{"compound": "initially bare Si(100), with buckled dimers (p(2×2)), after adding 13.5 F per nm²", "system": "one impact of a neutral 50 eV Ar atom, incident along the normal, aimed at a point 0.1 Å from the middle of the widest gap between the top atoms, on a line that passes 1.44 Å from F 0.5 Å below the top and 0.89 Å from Si 3.5 Å below the top, slab at 0 K, depths below the host's highest atom, negative above it", "method": "r²SCAN molecular dynamics", "remark": "one trajectory, not a mean", "E_kin,proj(t = 26.8 fs) [eV]": 41.33, "E_kin,proj(t = 31.4 fs) [eV]": 37.46, "E_kin,proj(t = 39 fs) [eV]": 11.86, "E_kin,proj(t = 95.3 fs) [eV]": 0.30, "E_kin,proj(t = 221.3 fs) [eV]": 0.44, "E_kin,proj(t = 347.3 fs) [eV]": 0.24}
{"compound": "initially bare Cu(111), after adding 9.1 Cl per nm²", "system": "one impact of a neutral 15 eV Ar atom, incident along the normal, aimed at a point 0.1 Å from the highest atom, which is Cl, on a line that passes 0.11 Å from Cl 1.6 Å above the top and 1.10 Å from Cu 0.4 Å below the top, slab at 0 K, depths below the host's highest atom, negative above it", "method": "r²SCAN molecular dynamics", "remark": "one trajectory, not a mean", "E_kin,proj(t = 1.3 fs) [eV]": 15.01, "E_kin,proj(t = 8.9 fs) [eV]": 14.90, "E_kin,proj(t = 16.7 fs) [eV]": 13.95, "E_kin,proj(t = 25.1 fs) [eV]": 8.37, "E_kin,proj(t = 29.5 fs) [eV]": 4.10, "E_kin,proj(t = 58.3 fs) [eV]": 0.49}